First-principles data

[r²SCAN+U] HMnO2 in C2/c (remark: the magnetic order is undecided): maximum local moment m_max = 3.41 μB, volume magnetization μ0M = 1.17 T, energy gain of the FM state over the most stable alternative spin configuration = 0.1 meV per magnetic atom
[GGA-PBE] Gd6InSn in Fm-3m: maximum local moment m_max = 7.40 μB, volume magnetization μ0M = 2.29 T, magnitude of the spin polarisation of the Fermi-level density of states = 10 %, energy gain of the FM state over the most stable alternative spin configuration = 15 meV per magnetic atom
[r²SCAN+rVV10] rhombohedral F3Fe: maximum local moment m_max = 3.98 μB, volume magnetization μ0M = 0.00 T, energy gain of the FM state over the most stable alternative spin configuration = -180 meV per magnetic atom; vs observed: ordered moment 4.45 μB (rhombohedral, for Fe, neutron diffraction), saturation magnetisation 0.004 T (300 K, weak ferromagnetic moment)
[r²SCAN+rVV10] BiCu2KO4 in P4/mmm: maximum local moment m_max = 0.48 μB, volume magnetization μ0M = 0.00 T, energy gain of the FM state over the most stable alternative spin configuration = -41.9 meV per magnetic atom
[r²SCAN+rVV10] F4RbTc in C2/c: maximum local moment m_max = 1.19 μB, volume magnetization μ0M = 0.00 T, energy gain of the FM state over the most stable alternative spin configuration = -16 meV per magnetic atom
[r²SCAN+U] Na5Ni3F18 in C2 (remark: the magnetic order is undecided): maximum local moment m_max = 0.16 μB, volume magnetization μ0M = 0.03 T, magnitude of the spin polarisation of the Fermi-level density of states = 98 %, energy gain of the FM state over the most stable alternative spin configuration = 0.0 meV per magnetic atom
[GGA-PBE] YbOBr in P4/nmm: maximum local moment m_max = 0.75 μB, volume magnetization μ0M = 0.17 T, magnitude of the spin polarisation of the Fermi-level density of states = 100 %, energy gain of the FM state over the most stable alternative spin configuration = 0.0 meV per magnetic atom
[r²SCAN] ZrCoRhSn in F-43m: maximum local moment m_max = 1.68 μB, volume magnetization μ0M = 0.35 T, magnitude of the spin polarisation of the Fermi-level density of states = 100 %, energy gain of the FM state over the most stable alternative spin configuration = 28.4 meV per magnetic atom